Relaxed structures from a DFT study of Ga on Al's site next to Hf on Al's site in Al2O3 (R-3c)

They can include metastable forms, forms that only their symmetry keeps from distorting, and reference structures, such as a clean host or a free molecule. Many lattices were held, and may come from another functional. Learned potentials proposed many of the starting structures, and made any amorphous part.

A supercell with the defect (74 Al, 1 Ga, 1 Hf and 114 O atoms, net moment 1 μB), relaxed in HSE06:
190
Lattice="4.7596 10.9917 -4.3321 7.1393 -9.6178 -4.3321 -11.8989 -1.374 -4.3321" pbc="T T T"
Al -0.008 -0.007 -11.077
Al 0.002 -2.752 -10.591
Al -2.372 1.387 -10.593
Al 2.341 1.365 -10.611
O -0.92 -4.12 -9.751
O -0.728 -1.27 -9.75
O -3.254 -0.023 -9.752
O 1.443 -0.004 -9.753
O 6.224 -0.024 -9.773
O 3.988 1.167 -9.792
O -0.734 1.26 -9.756
O 1.626 2.866 -9.773
O -3.108 -5.387 -9.742
O -3.103 -2.874 -9.743
O 1.651 -2.862 -9.747
O 4.028 -1.291 -9.745
O -3.102 2.871 -9.749
O -0.925 4.126 -9.75
O -3.096 5.394 -9.74
Ga 4.759 2.749 -9.167
Al -4.755 -5.5 -8.902
Al -0.005 -5.494 -8.915
Al -2.371 -1.392 -8.9
Al 2.369 -1.376 -8.908
Al 7.153 -1.387 -8.905
Al -0.018 2.743 -8.905
Al -4.743 2.768 -8.893
Al -2.379 6.876 -8.902
Al -4.76 -8.244 -8.428
Al -2.383 -4.122 -8.429
Al 2.38 -4.121 -8.428
Al 4.771 -0.07 -8.433
Al -4.744 -0.005 -8.407
Al -0.022 -0.012 -8.435
Al 9.541 -0.013 -8.435
Al -2.379 4.13 -8.421
Al 2.313 4.148 -8.433
Al -4.758 8.241 -8.429
O -3.842 -9.622 -7.589
O -6.404 -8.354 -7.579
O -1.648 -8.355 -7.577
O -4.035 -6.755 -7.589
O 0.727 -6.761 -7.577
O -6.208 -5.492 -7.577
O -1.46 -5.486 -7.6
O 3.307 -5.494 -7.589
O -4.03 -4.231 -7.58
O 0.727 -4.227 -7.589
O 5.487 -4.243 -7.577
O 7.876 -2.656 -7.58
O -6.413 -2.641 -7.572
O -1.651 -2.639 -7.583
O 3.106 -2.643 -7.579
O -3.829 -1.378 -7.571
O 0.916 -1.377 -7.592
O 5.697 -1.429 -7.587
O 10.452 -1.376 -7.581
O 7.921 -0.165 -7.578
O -6.413 -0.112 -7.588
O -1.658 -0.12 -7.581
O 3.096 -0.121 -7.585
O -4.023 1.485 -7.564
O 0.656 1.467 -7.578
O 10.254 1.482 -7.592
O -6.216 2.747 -7.588
O 8.077 2.742 -7.586
O -1.479 2.751 -7.58
O -4.025 4.011 -7.572
O 0.674 4.025 -7.587
O -6.412 5.617 -7.571
O -1.659 5.613 -7.577
O 3.106 5.624 -7.585
O -3.84 6.869 -7.58
O 0.917 6.875 -7.579
O -6.409 8.134 -7.583
O -1.652 8.127 -7.589
O -4.038 9.722 -7.6
O 5.645 1.216 -7.519
O 2.991 2.747 -7.52
O 5.642 4.28 -7.52
Al -2.395 -6.855 -6.761
Al 2.4 -6.864 -6.761
Al -7.139 1.374 -6.75
Al -2.385 9.597 -6.761
Al -7.124 -6.863 -6.735
Al 4.758 -2.764 -6.735
Al -4.759 -2.748 -6.739
Al -0.002 -2.737 -6.745
Al 9.523 -2.746 -6.737
Al 2.255 1.313 -6.716
Al 7.255 1.297 -6.716
Al -2.381 1.37 -6.737
Al -4.76 5.496 -6.739
Al -0.014 5.506 -6.735
Al 4.769 5.633 -6.716
Hf 4.76 2.747 -6.498
Al 2.407 -9.647 -6.278
Al -4.769 -5.486 -6.257
Al 0.011 -5.457 -6.279
Al 4.772 -5.493 -6.257
Al -7.143 -1.376 -6.255
Al -2.385 -1.374 -6.258
Al 2.386 -1.387 -6.261
Al 7.141 -1.405 -6.251
Al -4.756 2.746 -6.255
Al -9.519 2.752 -6.255
Al -0.028 2.762 -6.251
Al -2.384 6.857 -6.257
Al 2.365 6.871 -6.261
Al 7.165 6.887 -6.251
O 1.755 -8.121 -5.46
O -0.985 -6.785 -5.46
O 4.042 -9.74 -5.421
O 6.413 -8.131 -5.415
O 3.864 -6.857 -5.413
O -3.133 -5.59 -5.413
O 1.669 -5.589 -5.441
O 6.417 -5.609 -5.414
O -5.49 -4.004 -5.414
O -0.725 -3.995 -5.421
O 4.035 -4.01 -5.418
O 6.219 -2.764 -5.408
O -8.06 -2.746 -5.409
O -3.304 -2.746 -5.415
O 1.458 -2.742 -5.424
O -10.251 -1.484 -5.418
O -5.49 -1.481 -5.415
O -0.736 -1.482 -5.418
O 4.037 -1.497 -5.417
O -7.867 0.114 -5.418
O -3.109 0.109 -5.418
O 1.607 0.082 -5.42
O 6.452 0.072 -5.364
O 3.762 1.284 -5.393
O -10.437 1.373 -5.415
O -5.684 1.374 -5.418
O -0.937 1.376 -5.411
O -7.867 2.634 -5.418
O -3.112 2.637 -5.41
O 1.596 2.62 -5.365
O 6.526 2.616 -5.393
O -5.492 4.23 -5.415
O -0.744 4.24 -5.408
O 3.991 4.344 -5.393
O -3.306 5.491 -5.414
O 1.444 5.496 -5.417
O 6.231 5.552 -5.365
O -0.731 6.754 -5.418
O 4.027 6.811 -5.42
O 1.656 8.352 -5.424
O 6.42 8.368 -5.411
O 3.844 9.622 -5.418
Al 4.766 -8.252 -4.576
Al -2.376 -4.112 -4.576
Al 2.384 -4.104 -4.573
Al -9.518 -0.005 -4.582
Al -4.756 0.004 -4.582
Al -0.021 0.002 -4.568
Al 4.768 -0.024 -4.561
Al -2.386 4.12 -4.57
Al 2.355 4.127 -4.562
Al 4.771 8.261 -4.568
Al 2.435 -6.825 -4.101
Al 4.766 -2.753 -4.088
Al -4.759 -2.748 -4.096
Al 0 -2.722 -4.103
Al -7.139 1.374 -4.106
Al -2.379 1.377 -4.097
Al 2.368 1.363 -4.075
Al -0.008 5.493 -4.088
Al 4.756 5.512 -4.076
O 3.148 -5.344 -3.255
O -1.651 -2.853 -3.26
O -4.025 -1.264 -3.257
O -1.461 0.001 -3.251
O -4.021 1.259 -3.268
O 3.109 2.862 -3.256
O 0.942 -4.05 -3.246
O 3.121 -2.843 -3.248
O 0.725 -1.252 -3.249
O -6.219 0.003 -3.245
O 3.297 -0.006 -3.232
O 0.721 1.257 -3.239
O -1.65 2.858 -3.247
O 0.919 4.126 -3.24
O 3.105 5.391 -3.233
Al -2.37 -1.377 -2.413
Al 2.376 -1.371 -2.405
Al 0 2.748 -2.407
Al 0.002 0.004 -1.926
